Computed values

We ran rev-vdW-DF2 on Cl-covered Rh(211) surface (atomic Cl adlayer) (lateral cell area: 1.07 nm²) (remark: the surface itself rearranges) and found that its average formation energy per adsorbate at a coverage of 11.2 nm⁻², relative to gas-phase Cl2 is -1.58 eV, its average formation energy per adsorbate at a coverage of 12.2 nm⁻², relative to gas-phase Cl2 is -1.47 eV, its average formation energy per adsorbate at a coverage of 13.1 nm⁻², relative to gas-phase Cl2 is -1.36 eV and its average formation energy per adsorbate at a coverage of 15.0 nm⁻², relative to gas-phase Cl2 is -1.10 eV.
When an adlayer of SiF on Si-terminated Mo3Si(110) (1.35 nm² cell) is calculated with RPBE//rev-vdW-DF2 (remark: not checked against measurements), the mean energy of formation per adspecies at a surface density of 0.7 nm⁻², relative to HF(g), SiH4(g) and H2(g) is -1.29 eV, the mean energy of formation per adspecies at a surface density of 3.0 nm⁻², relative to HF(g), SiH4(g) and H2(g) is -1.38 eV, the mean energy of formation per adspecies at a surface density of 5.9 nm⁻², relative to HF(g), SiH4(g) and H2(g) is -1.21 eV, the mean energy of formation per adspecies at a surface density of 8.9 nm⁻², relative to HF(g), SiH4(g) and H2(g) is -1.08 eV and the mean energy of formation per adspecies at a surface density of 11.8 nm⁻², relative to HF(g), SiH4(g) and H2(g) is -0.84 eV.
We ran RPBE//rev-vdW-DF2 on H-covered Ru(10-15) surface (atomic H adlayer) (lateral cell area: 1.35 nm²) and found that its average formation energy per adsorbate at a coverage of 17.7 nm⁻², relative to gas-phase H2 is -0.35 eV, its average formation energy per adsorbate at a coverage of 20.7 nm⁻², relative to gas-phase H2 is -0.29 eV and its average formation energy per adsorbate at a coverage of 23.6 nm⁻², relative to gas-phase H2 is -0.24 eV.
We ran optB88-vdW//rev-vdW-DF2 on P adatom layer on NiAl(110) terminated by both Al and Ni atoms (lateral cell area: 0.94 nm²) (remark: not checked against measurements) and found that its integral formation energy per adsorbate at 1.1 nm⁻², PH3(g)/H2(g) references is -1.02 eV, its integral formation energy per adsorbate at 4.3 nm⁻², PH3(g)/H2(g) references is -0.98 eV, its integral formation energy per adsorbate at 6.4 nm⁻², PH3(g)/H2(g) references is -0.84 eV, its integral formation energy per adsorbate at 8.5 nm⁻², PH3(g)/H2(g) references is -0.75 eV, its integral formation energy per adsorbate at 10.7 nm⁻², PH3(g)/H2(g) references is -0.64 eV and its integral formation energy per adsorbate at 12.8 nm⁻², PH3(g)/H2(g) references is -0.55 eV.
We ran RPBE//rev-vdW-DF2 on a cyclopentadienyl adlayer on Al-terminated Al3Ta(110) (lateral cell area: 1.4 nm²) (remark: not checked against measurements; a forced packing, past saturation) and found that its integral formation energy per adsorbate at 5.0 nm⁻², CH4(g)/H2(g) references is 7.56 eV.
When an adlayer of EtCp on Al/Co-terminated CoAl(110) (lateral cell area: 1.6 nm²) is calculated with r²SCAN+rVV10//rev-vdW-DF2 (remark: not checked against measurements; lies above a mixture of thinner and denser layers in rev-vdW-DF2; the slab's lower magnetic state isn't used), the integral formation energy per adsorbate at 3.1 nm⁻², CH4(g)/H2(g) references is 6.71 eV.
When (CH3)3CN* on Mo(321) (lateral cell area: 1.11 nm²) is calculated with rev-vdW-DF2 (remark: not checked against measurements; a forced packing, past saturation), the mean energy of formation per adspecies at a surface density of 5.4 nm⁻², relative to CH4(g), NH3(g) and H2(g) is 2.23 eV.
When the CHC adlayer on the Si-terminated NiSi2(111) surface (lateral cell area: 1.15 nm²) is calculated with optB88-vdW//rev-vdW-DF2 (remark: not checked against measurements), the integral formation energy per adsorbate at 0.9 nm⁻², CH4(g)/H2(g) references is 3.68 eV.
When the Si/Ti-terminated (131) surface of C54-type TiSi2 with an adsorbed OH layer (lattice constants a < b < c) (lateral cell area: 1.11 nm²) is calculated with r²SCAN+rVV10//rev-vdW-DF2 (remark: not checked against measurements; the surface itself rearranges; at best metastable in rev-vdW-DF2), the integral formation energy per adsorbate at 13.6 nm⁻², H2O(g)/H2(g) references is -1.05 eV, the integral formation energy per adsorbate at 14.5 nm⁻², H2O(g)/H2(g) references is -1.02 eV and the integral formation energy per adsorbate at 15.4 nm⁻², H2O(g)/H2(g) references is -0.91 eV.
When NH adlayer on the Si-terminated MoSi2(112) surface (tetragonal phase) (lateral cell area: 1.24 nm²) is calculated with optB88-vdW//rev-vdW-DF2 (remark: not checked against measurements), the integral formation energy per adsorbate at 0.8 nm⁻², NH3(g)/H2(g) references is -0.67 eV, the integral formation energy per adsorbate at 2.4 nm⁻², NH3(g)/H2(g) references is -0.67 eV and the integral formation energy per adsorbate at 4.8 nm⁻², NH3(g)/H2(g) references is -0.62 eV.
When an adlayer of HCOO on Ir(211) (1.09 nm² cell) is calculated with rev-vdW-DF2, the mean energy of formation per adspecies at a surface density of 0.9 nm⁻², relative to H2O(g), CH4(g) and H2(g) is 0.42 eV, the mean energy of formation per adspecies at a surface density of 2.7 nm⁻², relative to H2O(g), CH4(g) and H2(g) is 0.43 eV, the mean energy of formation per adspecies at a surface density of 3.7 nm⁻², relative to H2O(g), CH4(g) and H2(g) is 0.61 eV, the mean energy of formation per adspecies at a surface density of 4.6 nm⁻², relative to H2O(g), CH4(g) and H2(g) is 0.71 eV, the mean energy of formation per adspecies at a surface density of 5.5 nm⁻², relative to H2O(g), CH4(g) and H2(g) is 0.77 eV and the mean energy of formation per adspecies at a surface density of 7.3 nm⁻², relative to H2O(g), CH4(g) and H2(g) is 1.16 eV.
We ran optB88-vdW//rev-vdW-DF2 on SiCl adlayer on the Ni-terminated δ-Ni2Si(100) surface (lattice parameters b < a < c) (lateral cell area: 1.05 nm²) (remark: not checked against measurements) and found that its mean energy of formation per adspecies at a surface density of 1.0 nm⁻², relative to SiH4(g), HCl(g) and H2(g) is -1.66 eV, its mean energy of formation per adspecies at a surface density of 5.7 nm⁻², relative to SiH4(g), HCl(g) and H2(g) is -1.82 eV, its mean energy of formation per adspecies at a surface density of 7.6 nm⁻², relative to SiH4(g), HCl(g) and H2(g) is -1.86 eV, its mean energy of formation per adspecies at a surface density of 8.6 nm⁻², relative to SiH4(g), HCl(g) and H2(g) is -1.69 eV, its mean energy of formation per adspecies at a surface density of 9.6 nm⁻², relative to SiH4(g), HCl(g) and H2(g) is -1.55 eV and its mean energy of formation per adspecies at a surface density of 10.5 nm⁻², relative to SiH4(g), HCl(g) and H2(g) is -1.39 eV.
When F adlayer on MnP-structured RhSi(011), Si-terminated, indexed in the b < a < c axis setting (lateral cell area: 1.58 nm²) is calculated with optB88-vdW//rev-vdW-DF2 (remark: not checked against measurements; the surface itself rearranges; lies above a mixture of thinner and denser layers in rev-vdW-DF2), the average formation energy per adsorbate at a coverage of 7.6 nm⁻², relative to gas-phase F2 is -3.86 eV.
When NH2 adsorbed on N/Ti-terminated TiN(100) (lateral cell area: 1.07 nm²) is calculated with RPBE//rev-vdW-DF2 (remark: not checked against measurements; the surface itself rearranges; at best metastable in rev-vdW-DF2; a forced packing, past saturation), the integral formation energy per adsorbate at 13.0 nm⁻², NH3(g)/H2(g) references is 0.71 eV.
We ran rev-vdW-DF2 on an adlayer of N(CH3)2 on Ru/Si-terminated CsCl-type RuSi(110) (0.97 nm² cell) (remark: not checked against measurements; at best metastable in rev-vdW-DF2; a forced packing, past saturation) and found that its mean energy of formation per adspecies at a surface density of 8.2 nm⁻², relative to CH4(g), NH3(g) and H2(g) is 4.20 eV.
When SiH adsorbed on Ni/Si-terminated NiSi(111) (lateral cell area: 1.16 nm²) is calculated with optB88-vdW//rev-vdW-DF2 (remark: not checked against measurements; the surface itself rearranges), the integral formation energy per adsorbate at 11.2 nm⁻², SiH4(g)/H2(g) references is -0.30 eV.